First-principles data

* CoHf4Ir2 in R-3m: TM density of states within about 0.2 eV of the Fermi energy 0.531 states/eV per atom, spin polarisation in the vicinity of the Fermi level 36.05 %, maximum site-projected spin moment 1.167 Bohr magnetons
* KAg2AsO4 in I222: DFT-r2SCAN (remark: without LO-TO splitting) ω_max(Γ) 776 cm-1
* Ta6W in R-3: DFT-r2SCAN V/N 17.7 Å3/atom
* MgSnBi2 in I-42d: PET-OMAD-S (machine-learned potential) incompressibility 34 GPa
* CoS4Ti2 in C2/m: PET-OMat-S (machine-learned potential) V/N 15.7 Å3/atom
* S2Se2Te2W3 in P3m1, P3m1 ordered phase, 4% dissimilar pairs: B1WC computed VBM–CBM gap 0.92 eV
* Br6Cs2KV in Fm-3m, AFM, alternating (001) planes: mTASK maximum site-projected spin moment 2.151 Bohr magnetons
* AlBi2O6Ru in R-3: rSCAN computed VBM–CBM gap 0.00 eV